Simulation summary

Formula	Space group	Theory	Result
monoclinic ThTe2Cl2	C2/m, #12	r2SCAN+rVV10	interband contribution to ε_2 at 0.5 eV 0.06; interband contribution to ε_2 at 0.75 eV 0.09; interband contribution to ε_2 at 1 eV 6.6; interband contribution to ε_2 at 1.25 eV 15; interband contribution to ε_2 at 1.5 eV 6.0; interband contribution to ε_2 at 2 eV 3.2
monoclinic C14H14Br2NbO4	C2/c, #15	r2SCAN+rVV10 shifted to the HSE06 gap	n_∞ 1.86; high-frequency dielectric constant 3.45; real part of the complex refractive index at 589 nm 2.01; zero-frequency electronic birefringence Δn(0) 0.058; Δn(589 nm) 0.162; photon energy at which the direct absorption coefficient reaches 1 μm⁻¹ 2.12 eV